Computed values

## NbC [Fm-3m], Ru migration by the vacancy mechanism, on C's site, paired with a vacancy of C
PBEsol on r2SCAN geometries results
remark: the same calculation in r2SCAN missed its lab check; the ideal crystal is unstable in this method
activation energy of diffusion at a fixed vacancy concentration: 2.37 eV

## Ta2N [P-31m], W migration by the vacancy mechanism, on Ta's site, paired with a vacancy of Ta
optB86b-vdW on r2SCAN geometries results
remark: the same calculation in r2SCAN missed its lab check
activation energy of diffusion at a fixed vacancy concentration: 3.44 eV

## TiAl3 [I4/mmm], Zn migration by the vacancy mechanism, on Al's site, paired with a vacancy of Al
r²SCAN results
remark: this method missed its lab check; an upper bound
activation energy of diffusion at a fixed vacancy concentration: 0.97 eV

## orthorhombic Si2 Ti1 [Fddd, #70], vacancy-mediated W diffusion, on the Ti sublattice, in a pair with one Ti vacancy, cell setting with a < b < c
PBEsol on r2SCAN geometries results
remark: the same calculation in r2SCAN missed its lab check
activation energy of diffusion at a fixed vacancy concentration: 5.43 eV

## hexagonal C1 W1 [P-6m2, #187], vacancy-mediated Mn diffusion, substitutional on the W site, paired with V_W
r²SCAN results
remark: this method missed its lab check
activation energy of diffusion at a fixed vacancy concentration: 3.44 eV

## tetragonal Mo1 Si2 [I4/mmm, #139], vacancy-mediated Na diffusion, substitutional on the Si site, paired with V_Si
RPBE on r2SCAN geometries results
remark: the same calculation in r2SCAN missed its lab check; may not be converged with the cell's size
activation energy of diffusion at a fixed vacancy concentration: 0.96 eV

## hexagonal N1 Nb1 [P-6m2, #187], vacancy-mediated Si diffusion, substitutional on the N site, paired with V_N
RPBE on r2SCAN geometries results
remark: the same calculation in r2SCAN missed its lab check
activation energy of diffusion at a fixed vacancy concentration: 2.94 eV

## cubic Al1 Ru1 [Pm-3m, #221], vacancy-mediated Cu diffusion, substitutional on the Al site, paired with V_Al
optB86b-vdW on r2SCAN geometries results
remark: the same calculation in r2SCAN missed its lab check; a structure wasn't relaxed in its final electronic state; an upper bound; the vacancy wasn't relaxed in its final electronic state
activation energy of diffusion at a fixed vacancy concentration: 2.89 eV

## cubic Al3 Sc1 [Pm-3m, #221], vacancy-mediated Ru diffusion, substitutional on the Al site, paired with V_Al
PBEsol on r2SCAN geometries results
remark: the same calculation in r2SCAN missed its lab check
activation energy of diffusion at a fixed vacancy concentration: 2.03 eV

## TiN [Fm-3m], Ru migration by the vacancy mechanism, on N's site, paired with a vacancy of N
RPBE on r2SCAN geometries results
remark: the same calculation in r2SCAN missed its lab check
activation energy of diffusion at a fixed vacancy concentration: 2.32 eV

## trigonal N1 V2 [P-31m, #162], vacancy-mediated Ru diffusion, on the V sublattice, in a pair with one V vacancy
PBEsol on r2SCAN geometries results
remark: the same calculation in r2SCAN missed its lab check; a lower path may be missing
activation energy of diffusion at a fixed vacancy concentration: 2.38 eV

## Ti2N [P42/mnm], Ag migration by the vacancy mechanism, on Ti's site, paired with a vacancy of Ti
PBEsol on r2SCAN geometries results
remark: the same calculation in r2SCAN missed its lab check
activation energy of diffusion at a fixed vacancy concentration: 1.73 eV

## hexagonal N1 V1 [P-6m2, #187], vacancy-mediated Ru diffusion, on the V sublattice, in a pair with one V vacancy
RPBE on r2SCAN geometries results
remark: the same calculation in r2SCAN missed its lab check
activation energy of diffusion at a fixed vacancy concentration: 2.26 eV

## cubic C1 Ta1 [Fm-3m, #225], vacancy-mediated Al diffusion, substitutional on the Ta site, paired with V_Ta
RPBE on r2SCAN geometries results
remark: the same calculation in r2SCAN missed its lab check
activation energy of diffusion at a fixed vacancy concentration: 4.90 eV

## hexagonal B2 Ti1 [P6/mmm, #191], vacancy-mediated Co diffusion, substitutional on the Ti site, paired with V_Ti
RPBE on r2SCAN geometries results
remark: the same calculation in r2SCAN missed its lab check; may not be converged with the cell's size
activation energy of diffusion at a fixed vacancy concentration: 4.65 eV

## tetragonal Al1 N2 Ti1 [I4_1/amd, #141], vacancy-mediated Ru diffusion, ordered compound, not a random alloy, X_N–V_N pair (X = migrating atom)
RPBE on r2SCAN geometries results
remark: the same calculation in r2SCAN missed its lab check; a lower path may be missing
activation energy of diffusion at a fixed vacancy concentration: 2.18 eV

## tetragonal C1 N1 Ti2 [I4_1/amd, #141], vacancy-mediated Cu diffusion, ordered compound, not a random alloy, X_Ti–V_Ti pair (X = migrating atom)
PBEsol on r2SCAN geometries results
remark: the same calculation in r2SCAN missed its lab check
activation energy of diffusion at a fixed vacancy concentration: 3.56 eV

## TaSi2 [P6222], Ag migration by the vacancy mechanism, on Ta's site, paired with a vacancy of Ta
RPBE on r2SCAN geometries results
remark: the same calculation in r2SCAN missed its lab check; an upper bound; a lower path may be missing
activation energy of diffusion at a fixed vacancy concentration: 5.12 eV

## cubic Hf1 N1 [Fm-3m, #225], vacancy-mediated Ti diffusion, substitutional on the Hf site, paired with V_Hf
PBEsol on r2SCAN geometries results
remark: the same calculation in r2SCAN missed its lab check
activation energy of diffusion at a fixed vacancy concentration: 4.30 eV

## trigonal N1 Nb2 [P-31m, #162], vacancy-mediated Si diffusion, substitutional on the Nb site, paired with V_Nb
optB86b-vdW on r2SCAN geometries results
remark: the same calculation in r2SCAN missed its lab check
activation energy of diffusion at a fixed vacancy concentration: 2.26 eV

## trigonal C1 Ta2 [P-3m1, #164], vacancy-mediated Mo diffusion, substitutional on the Ta site, paired with V_Ta
r²SCAN results
remark: this method missed its lab check
activation energy of diffusion at a fixed vacancy concentration: 3.07 eV

## NiSi [Pnma], W migration by the vacancy mechanism, on Ni's site, paired with a vacancy of Ni, axes b < a < c
RPBE on r2SCAN geometries results
remark: the same calculation in r2SCAN missed its lab check
activation energy of diffusion at a fixed vacancy concentration: 2.01 eV

## orthorhombic C1 Mo2 [Pbcn, #60], vacancy-mediated Ru diffusion, Mo-site substitution plus Mo vacancy, a < c < b cell convention
PBEsol on r2SCAN geometries results
remark: the same calculation in r2SCAN missed its lab check; a lower path may be missing
activation energy of diffusion at a fixed vacancy concentration: 2.48 eV

## hexagonal N1 Ta1 [P-6m2, #187], vacancy-mediated Al diffusion, substitutional on the N site, paired with V_N
RPBE on r2SCAN geometries results
remark: the same calculation in r2SCAN missed its lab check; may not be converged with the cell's size; an upper bound
activation energy of diffusion at a fixed vacancy concentration: 2.92 eV